Simulation summary

Calculations on ScGaAlN3 (space group Imm2) with PBEsol yield a S-wave velocity of the polycrystalline material of 5.102 km/s and a Debye temperature from elastic constants of 790.2 K.

Calculations on Ta2Nb2Au (space group C2/m, #12) with MACE-MPA-0 (machine-learned potential) yield a S-wave velocity of the polycrystalline material of 1.958 km/s and a Debye temperature from elastic constants of 250.4 K.

With PBEsol, we obtain for Ga2Al4P3As3 (space group P3m1) a S-wave velocity of the polycrystalline material of 3.435 km/s and a Debye temperature from elastic constants of 408.9 K.

With SevenNet-l3i5 (machine-learned potential), we obtain for Rb2TeBrCl5 (space group Cm) a S-wave velocity of the polycrystalline material of 0.764 km/s and a Debye temperature from elastic constants of 79.32 K.

Calculations on SnSi4C5 (space group P3m1) with PBEsol yield a S-wave velocity of the polycrystalline material of 5.957 km/s and a Debye temperature from elastic constants of 870.0 K.

With HSE06, we obtain for Y2AgSi (space group Amm2, #38) a S-wave velocity of the polycrystalline material of 2.925 km/s and a Debye temperature from elastic constants of 335.4 K.

Calculations on SrCaPd2Au8 (space group Imm2) with PET-OMat-S (machine-learned potential) yield a S-wave velocity of the polycrystalline material of 1.593 km/s and a Debye temperature from elastic constants of 193.6 K.

With PBEsol, we obtain for PtNiCu2 (space group I-4m2, #119) a S-wave velocity of the polycrystalline material of 2.309 km/s and a Debye temperature from elastic constants of 336.8 K.

With HSE06, we obtain for LaCo2Ga (space group R-3m, #166) a S-wave velocity of the polycrystalline material of 2.224 km/s and a Debye temperature from elastic constants of 270.0 K.

Calculations on Bi2AlO4F (space group C2/m) with PBEsol yield a S-wave velocity of the polycrystalline material of 1.894 km/s and a Debye temperature from elastic constants of 258.9 K.

Calculations on CdMgZn3STe4 (space group Cm) with MACE-MPA-0 (machine-learned potential) yield a S-wave velocity of the polycrystalline material of 1.931 km/s and a Debye temperature from elastic constants of 207.4 K.

Calculations on MgHg2ZnTeS3 (space group Cm, #8) with PBEsol yield a S-wave velocity of the polycrystalline material of 1.730 km/s and a Debye temperature from elastic constants of 198.1 K.

With EAM (force field), we obtain for Cu10AgAu (space group C2/m, #12) a S-wave velocity of the polycrystalline material of 1.429 km/s and a Debye temperature from elastic constants of 205.8 K.

Calculations on MgWO4 (space group Cmcm, #63) with PBEsol yield a S-wave velocity of the polycrystalline material of 2.681 km/s and a Debye temperature from elastic constants of 373.2 K.

With r²SCAN, we obtain for Ca2PdPt3 (space group R-3m, #166) a S-wave velocity of the polycrystalline material of 2.232 km/s and a Debye temperature from elastic constants of 280.3 K.

With PBEsol, we obtain for HfTaCoNi (space group Amm2) a S-wave velocity of the polycrystalline material of 2.299 km/s and a Debye temperature from elastic constants of 313.6 K.

With PET-OMat-S+D3(BJ) (machine-learned potential), we obtain for BaAg2HfSe2S2 (space group C2, #5) a S-wave velocity of the polycrystalline material of 1.197 km/s and a Debye temperature from elastic constants of 136.1 K.

With MACE-MPA-0 (machine-learned potential), we obtain for Ba4LiAg3P4 (space group Imm2, #44) a S-wave velocity of the polycrystalline material of 2.374 km/s and a Debye temperature from elastic constants of 264.5 K.

Calculations on KNaI2Cl4 (space group P-1, #2) with PBEsol yield a S-wave velocity of the polycrystalline material of 1.166 km/s and a Debye temperature from elastic constants of 120.6 K.

With PBEsol, we obtain for Bi3SbNb4O16 (space group P1, #1) (remark: doubtful: the cell isn't fully relaxed) a S-wave velocity of the polycrystalline material of 2.599 km/s and a Debye temperature from elastic constants of 361.4 K.

With r²SCAN, we obtain for Ba4BiAs3O10 (space group P1, #1) a S-wave velocity of the polycrystalline material of 1.811 km/s and a Debye temperature from elastic constants of 231.2 K.

Calculations on Li2SnS3 (space group Imm2, #44) with PBEsol yield a S-wave velocity of the polycrystalline material of 2.104 km/s and a Debye temperature from elastic constants of 252.0 K.

Calculations on KAgO2 (space group C2/m, #12) with PBEsol yield a S-wave velocity of the polycrystalline material of 1.965 km/s and a Debye temperature from elastic constants of 259.4 K.

With HSE06, we obtain for B3Al2As4Sb (space group R3m, #160) a S-wave velocity of the polycrystalline material of 3.832 km/s and a Debye temperature from elastic constants of 480.8 K.